DFT results

crystal & functional & remark & result \\
\hline
a single Rh adatom at an A step (with a square microfacet), with Bi in every second site of its edge, of Rh(111) & transition-state theory on RPBE with PBEsol's prefactor & the same calculation in r2SCAN+rVV10 missed its lab check on barriers; the adatom is metastable, as it's lower once it enters or rearranges the surface; the added element's arrangement is assumed; the prefactor is assumed, and may be tenfold off & step-edge exchange rate per path for adatom descent at 25 °C 3.6e+08 s⁻¹; step-edge exchange rate per path for adatom descent at 100 °C 2e+09 s⁻¹; step-edge exchange rate per path for adatom descent at 250 °C 1.4e+10 s⁻¹; step-edge exchange rate per path for adatom descent at 400 °C 4.2e+10 s⁻¹ \\
one adsorbed manganese atom at a step with a triangular microfacet (B type) on the (111) surface of copper & transition-state theory on PBEsol with r2SCAN+rVV10's prefactor & the same calculation in r2SCAN+rVV10 missed its lab check on barriers; the prefactor is assumed, and may be tenfold off & step-edge exchange rate per path for adatom descent at 25 °C 3.2e+09 s⁻¹; step-edge exchange rate per path for adatom descent at 100 °C 1.1e+10 s⁻¹; step-edge exchange rate per path for adatom descent at 250 °C 4.7e+10 s⁻¹ \\